First-principles data

1. amorphous SiO2 with 4.1 OH groups per square nanometer, reaction O-H* + O-Sn(NMe2)3* → (O)2Sn(NMe2)2* + HNMe2 (later ligand exchange; following O-H* + Sn(NMe2)4 → O-Sn(NMe2)3* + HNMe2; the grafted Sn is bonded to one O of the surface), 1.45 nm² supercell: r2SCAN+rVV10 (remark: one patch of a glass that a learned potential made) zero-point correction to the activation barrier 0.00 eV, zero-point correction to the reaction energy (to the separated products) -0.01 eV
2. aqueous cleavage of the Si-Cl bond of Si(OSiH3)(OH)2-Cl (a cluster model of SiO2 with leftover Cl) by acid hydrolysis with H3O⁺, 3 additional explicit water molecules, 1 M etchant, associative mechanism: ωB97M-V/C-PCM//B3LYP-D4 (remark: this method missed its lab check; the change with temperature is unreliable; probably too high, as the hydronium must stay beside the bond) log10 of the Eyring rate per bond in s⁻¹ (80 °C, 1 mol/L of etchant) 0.6, log10 of the Eyring rate per bond in s⁻¹ (160 °C, 1 mol/L of etchant) 1.0
3. Ni_4 cluster on 1L-WSe2, putative global minimum, unreacted with the surface: PBEsol (remark: the same calculation in r2SCAN+rVV10 missed its lab check; rests on an intact structure that is metastable against reacting with the surface) binding energy per atom against isolated adatoms (positive if bound) 0.11 eV, energy to detach one atom as an isolated adatom 0.16 eV, energy per atom relative to the bulk metal 1.96 eV, binding energy per atom against free atoms (positive if bound) 3.50 eV, energy to split into adsorbed clusters of 2 and 2 atoms 0.58 eV
4. clean dimer-reconstructed Si(001)-2×1, four dimers per supercell, reaction BH3(g) → BH2* + H* (dissociative adsorption) at the two atoms of one dimer (bare Si and bare Si), 1.18 nm² supercell: r2SCAN+rVV10 (remark: not checked against measurements) adsorption energy before reaction (negative if bound) -2.19 eV, reaction energy (from the separated reactants to the product) -2.15 eV